Simulation summary

Diffusion of interstitial Ag in Hf (space group P6₃/mmc, No. 194) was studied in DFT-r2SCAN, where its Ag magnetic moment in the lowest-energy configuration equals 0 μ_B, its relaxation volume in the lowest-energy state equals 22.9 Å^3 and its nearest silver-hafnium separation in the lowest-energy state equals 2.49 Å.